Simulation summary

| Compound | Symmetry | Method | Remark | Result |
|---|---|---|---|---|
| ZrZnGe | I4/mmm | r²SCAN | metallic, and in good metals electrons carry most of the heat | bulk-to-shear modulus ratio 1.90; longitudinal sound velocity 5.24 km/s; speed of sound (transverse waves) 2.92 km/s; average acoustic velocity 3.25 km/s; ΘD 374 K; lower limit of lattice thermal conductivity 0.92 W m⁻¹ K⁻¹ |
| Pt5ZnTe | No. 123 | r²SCAN | - | interband ε2 at 0.5 eV 49; interband ε2 at 0.75 eV 63; interband ε2 at 1 eV 66; interband ε2 at 1.25 eV 89; interband ε2 at 1.5 eV 60; interband ε2 at 2 eV 32 |
| CaPtAg | No. 74 | r²SCAN | - | average partial charge on calcium by Bader partitioning 1.38 e; average partial charge on platinum by Bader partitioning -1.07 e; average partial charge on silver by Bader partitioning -0.31 e |
| ScHfFe2 | No. 123 | r²SCAN | - | L* (CIELAB colour) 78; a* 4; b* 6; chroma in the CIE L*a*b* colour space 7 |